Computed values

- titanite-type CaGe2O5 (C2/c), -2% uniaxial strain along [010]: PBEsol (remark: without LO-TO splitting) top zone-centre optical mode 850 cm^-1
- Zn4SSe3 (P3m1): r2SCAN (remark: without LO-TO splitting) top zone-centre optical mode 316 cm^-1
- Ti5Ga (Cmmm): PBEsol (remark: without LO-TO splitting) top zone-centre optical mode 258 cm^-1
- Pt₂PdSb₂ (R-3m), under uniaxial strain of +2% in the [1-100] direction, other dimensions fixed: PET-OMat-S (machine-learned potential) (remark: without LO-TO splitting) top zone-centre optical mode 165 cm^-1
- ordered AlSb₀.₅As₀.₅ (P4/mmm), +2.4% uniaxial deformation along [110]: HSE06 (remark: without LO-TO splitting) top zone-centre optical mode 271 cm^-1
- TaKO₂ (P6₃/mmc): r2SCAN (remark: without LO-TO splitting) top zone-centre optical mode 653 cm^-1
- Al₃YSc₄N₈ (R3m): PET-MAD-S 1.6 (machine-learned potential) (remark: without LO-TO splitting) top zone-centre optical mode 745 cm^-1
- SnPb₃MgS₅ (R3m): PET-OMAD-S (machine-learned potential) (remark: without LO-TO splitting) top zone-centre optical mode 292 cm^-1